Calculated properties

ωB97M-V//ωB97X-D3(BJ) predicts that the gas-phase ion-pair formation e⁻ + CoCp(chd) → CoCp⁻ + chd⁺ + e⁻ (chd: 1,3-cyclohexadiene) (remark: not checked against measurements; the double hybrid and the other functionals disagree; a structure keeps a stray imaginary mode) has a thermochemical reaction threshold ΔE(0 K) of 9.48 eV. ωB97M-V//ωB97X-D3(BJ) gives the gas-phase dissociative electron attachment e⁻ + Te(NH2)(NEt2) → Te(NH2) + NEt2⁻ (remark: not checked against measurements) a thermochemical reaction threshold ΔE(0 K) of 1.12 eV. CCSD(T)//ωB97X-D3(BJ) gives the gas-phase ion-pair formation e⁻ + SnCl(NMe2) → SnCl⁻ + NMe2⁺ (rearranged) + e⁻ (remark: not checked against measurements) a thermochemical reaction threshold ΔE(0 K) of 7.25 eV. r2SCAN-D4//ωB97X-D3(BJ) predicts that the gas-phase dissociative ionization e⁻ + Pt(NH2)(acac) → Pt(acac)⁺ + NH2 + 2 e⁻ (acac: acetylacetonato) (remark: not checked against measurements) has a thermochemical reaction threshold ΔE(0 K) of 10.58 eV. PBE0-D3(BJ)//ωB97X-D3(BJ) predicts that the gas-phase dissociative ionization e⁻ + Ru(NH2)(hfac)(CO)2 → Ru(NH2)(CO)2⁺ + hfac + 2 e⁻ (hfac: hexafluoroacetylacetonato) (remark: not checked against measurements; a ground state's spin is unsure) has a thermochemical reaction threshold ΔE(0 K) of 11.54 eV. CCSD(T)//ωB97X-D3(BJ) predicts that the gas-phase dissociative ionization e⁻ + BMe2(Me-amd) → BMe(Me-amd) + CH3⁺ + 2 e⁻ (Me-amd: N,N'-dimethylacetamidinato) (remark: not checked against measurements) has a thermochemical reaction threshold ΔE(0 K) of 13.26 eV. ωB97M-V//ωB97X-D3(BJ) predicts that the gas-phase dissociative ionization e⁻ + Zr(NHtBu)(OMe)3 → Zr(NHtBu)(OMe)2 + OCH3⁺ (rearranged) + 2 e⁻ (remark: not checked against measurements) has a thermochemical reaction threshold ΔE(0 K) of 12.01 eV. PBE0-D3(BJ)//ωB97X-D3(BJ) predicts that the gas-phase dissociative electron attachment e⁻ + BMe3(thf) → BMe2(thf)⁻ (as loosely held pieces) + CH3 (thf: tetrahydrofuran) (remark: not checked against measurements) has a thermochemical reaction threshold ΔE(0 K) of 4.34 eV. B2GP-PLYP-D3(BJ)//ωB97X-D3(BJ) gives the gas-phase dissociative ionization e⁻ + Pt(OH)(hfac) → Pt(OH)⁺ + hfac + 2 e⁻ (hfac: hexafluoroacetylacetonato) (remark: not checked against measurements) a thermochemical reaction threshold ΔE(0 K) of 13.02 eV. CCSD(T)//ωB97X-D3(BJ) gives the gas-phase dissociative ionization e⁻ + YCl3(NCMe) → YCl3 + MeCN⁺ + 2 e⁻ (NCMe: acetonitrile) (remark: not checked against measurements) a thermochemical reaction threshold ΔE(0 K) of 13.51 eV. CCSD(T)//ωB97X-D3(BJ) gives ion-pair production in the gas phase (e + Ni(CO)(PF3) → CO⁺ + Ni(PF3)⁻ + e) (remark: not checked against measurements; some of this molecule's thresholds have a large triples correction; spin-contaminated) a thermochemical reaction threshold ΔE(0 K) of 15.17 eV. B2GP-PLYP-D3(BJ)//ωB97X-D3(BJ) predicts that the gas-phase dissociative ionization e⁻ + Ti(OMe)4(NHMe2) → Ti(OMe)4⁺ + HNMe2 + 2 e⁻ (remark: not checked against measurements) has a thermochemical reaction threshold ΔE(0 K) of 9.46 eV. PBE0-D3(BJ)//ωB97X-D3(BJ) gives the gas-phase dissociative ionization e⁻ + CoCp(CO)(py) → CoCp(py)⁺ + CO + 2 e⁻ (py: pyridine) (remark: not checked against measurements; a ground state's spin is unsure) a thermochemical reaction threshold ΔE(0 K) of 6.65 eV. B2GP-PLYP-D3(BJ)//ωB97X-D3(BJ) gives the gas-phase dissociative ionization e⁻ + LaCl3(NMe3) → LaCl3 + NMe3⁺ + 2 e⁻ (remark: not checked against measurements) a thermochemical reaction threshold ΔE(0 K) of 9.36 eV. CCSD(T)//ωB97X-D3(BJ) gives the gas-phase dissociative ionization e⁻ + SbMe2(OiPr) → SbMe2 + OiPr⁺ (rearranged) + 2 e⁻ (remark: not checked against measurements) a thermochemical reaction threshold ΔE(0 K) of 8.81 eV. ωB97M-V//ωB97X-D3(BJ) predicts that the gas-phase dissociative ionization e⁻ + Cr(CO)5(CNMe) → Cr(CO)4(CNMe)⁺ + CO + 2 e⁻ (CNMe: methyl isocyanide) (remark: far from the other functionals; the double hybrid and the other functionals disagree; a ground state's spin is unsure) has a thermochemical reaction threshold ΔE(0 K) of 8.13 eV.